Simulation summary

crystal; space group; system; method; energy relative to the Cm order with 50% unlike pairs [meV/atom]
S5Se3W4; Cm, no. 8; Cm order with 25% unlike pairs; r2SCAN+D3(BJ); 4.980